clean (100)-oriented TiN surface, surface Ti atom (bonded to 5 N, and to Co and C of the adsorbate; 0.3 Å above the adsorbate-free surface's top heavy atom) beside the adsorbed product of the step CoCp(CO)2 → Co(C5H5)(CO)* + CO*, adsorbed at a surface density of 0.86 × 10¹⁴ per cm²
functional: r2SCAN ΔSCF on r2SCAN+rVV10 geometries
remark: its lab check passed, but had no case like this; the product may have lower forms
Ti 2p3/2 core-level shift with respect to the substrate line: 0.40 eV
Ti 2p3/2 initial-state shift vs. the substrate line: 0.22 eV
final-state contribution to the Ti 2p3/2 core-level shift relative to the substrate peak: 0.18 eV